PBEsol on HSE06 geometries predicts that Ge on In's site next to Zn on In's site in bixbyite In2O3 [Ia-3] (charge +1, spin 1/2, on the In site with 6 O at a mean 2.18 Å and the In site with 6 O at a mean 2.19 Å, about C1 symmetry, nucleus: Zn with 5 O at 2.04 to 2.19 Å, part of the defect, 2.19 Å from the atom with the most spin) (remark: a lower, rearranged state exists) has a quadrupole coupling eQVzz/h of ⁶⁷Zn of -10.3 MHz and a net spin on the atom (in its Voronoi cell) of 0.046 electrons.
r2SCAN on HSE06 geometries predicts that the N–S complex (N_{O}–S_{O}) in wurtzite zinc oxide (charge +2, spin 1/2, about C1 symmetry, nucleus: Zn with 3 O at 1.92 to 1.95 Å and 1 S at 2.33 Å, 3.24 Å from the atom with the most spin) has a quadrupole coupling eQVzz/h of ⁶⁷Zn of 25.9 MHz and a net spin on the atom (in its Voronoi cell) of 0.006 electrons.
r2SCAN on HSE06 geometries gives the Y–Zn complex (Y_{Al}–Zn_{Al}) in α-alumina (charge 0, spin 1/2, about C1 symmetry, nucleus: Zn with 5 O at 1.90 to 2.24 Å, part of the defect, 2.42 Å from the atom with the most spin) a quadrupole coupling eQVzz/h of ⁶⁷Zn of 23.5 MHz and a net spin on the atom (in its Voronoi cell) of 0.032 electrons.
r2SCAN on HSE06 geometries predicts that an oxygen divacancy (v_{O}–v_{O}) in monoclinic IGZO [P2/m] (Ga and Zn ordered in rows, charge +1, spin 1/2, on the O site with 3 In and 1 Zn at a mean 2.12 Å and the O site with 3 In and 1 Zn at a mean 2.12 Å, about C2h symmetry, nucleus: Zn with 4 O at 1.93 to 2.17 Å, 3.75 Å from the atom with the most spin, mean of 2 alike) (remark: this charge is never the stable one) has a quadrupole coupling eQVzz/h of ⁶⁷Zn of 30.9 MHz and a net spin on the atom (in its Voronoi cell) of 0.070 electrons.
DD-PBE0 on HSE06 geometries gives the Zn–Zn complex (Zn_{Al}–Zn_{Al}) in w-aluminum nitride (charge -1, spin 1/2, about Cs symmetry, nucleus: Zn with 4 N at 1.97 to 2.10 Å, part of the defect, 2.1 Å from the atom with the most spin) a quadrupole coupling eQVzz/h of ⁶⁷Zn of 33.0 MHz and a net spin on the atom (in its Voronoi cell) of 0.044 electrons.
DD-PBE0 on HSE06 geometries gives Zn substituting for Sn in cassiterite (tin dioxide) (charge +2, spin 2, about C2v symmetry, nucleus: Zn with 4 O at 1.93 to 2.08 Å, part of the defect, 2.33 Å from the atom with the most spin) (remark: a lower, rearranged state exists) a quadrupole coupling eQVzz/h of ⁶⁷Zn of -26.5 MHz and a net spin on the atom (in its Voronoi cell) of 0.007 electrons.
DFT-HSE06 gives the Mg–Zn complex (Mg_{Ga}–Zn_{Ga}) in β-gallium oxide (charge 0, spin 1, on the Ga site with 4 O at a mean 1.84 Å and the Ga site with 6 O at a mean 2.00 Å, about C1 symmetry, nucleus: Zn with 4 O at 1.86 to 2.01 Å, part of the defect, 1.98 Å from the atom with the most spin) (remark: the ground state is unsure) a quadrupole coupling eQVzz/h of ⁶⁷Zn of -30.2 MHz, a field-gradient asymmetry η of 0.25, a net spin on the atom (in its Voronoi cell) of 0.007 electrons, a net s spin on the atom (in its PAW sphere) of -0.007 electrons, a net p spin on the atom (in its PAW sphere) of -0.011 electrons and a net d spin on the atom (in its PAW sphere) of 0.024 electrons.
r2SCAN on HSE06 geometries predicts that the Al–Zn complex (Al_{Ga}–Zn_{Ga}) in wurtzite gallium nitride [P6_3mc] (charge 0, spin 1/2, about C1 symmetry, nucleus: Zn with 4 N at 1.98 to 2.24 Å, part of the defect, 2.24 Å from the atom with the most spin) has a quadrupole coupling eQVzz/h of ⁶⁷Zn of 42.9 MHz and a net spin on the atom (in its Voronoi cell) of 0.034 electrons.